Simulation summary

α-cristobalite SiO2(101) with 4.9 single silanols per nm², Si atom (in C3H9O3Si; bonded to 3 O, and to O of the surface) of the adsorbed product of the step O-H* + SiPh(OMe)3 → O-Si(OMe)3* + C6H6, coverage 0.61 per nm² | r2SCAN on r2SCAN+rVV10 geometries (remark: the product may have lower forms) | Bader charge on Si in the ground state 3.21 e | Bader charge of Si with the core hole (hole charge included) 3.45 e | extra electrons in the adsorbate's Bader volumes with the core hole relative to the ground state (overestimate of charge transfer) 0.21
H-terminated Si(110) (one H per top-layer Si atom), surface Si atom (bonded to 3 Si, and to C of the adsorbate; 0.1 Å above the adsorbate-free surface's top heavy atom) beside reacted C2H4 (turned into C2H5 (with H from the slab, on Si)), surface coverage 0.80 nm⁻² | r2SCAN on r2SCAN+rVV10 geometries (remark: other products may be lower) | Bader charge on Si in the ground state 0.76 e | Bader charge of Si with the core hole (hole charge included) -0.80 e
β-Si3N4 [P63/m], Se on N's site, charge -3, on the N site with 3 Si at 1.73 to 1.74 Å, atom: Si with 3 N at 1.93 to 2.00 Å, 1 Se at 2.30 Å and 2 Si at 2.47 Å, 1.2 Å from the defect | r²SCAN | ground-state Bader charge of Si 2.30 e | change in Si Bader charge relative to the perfect crystal -0.78 e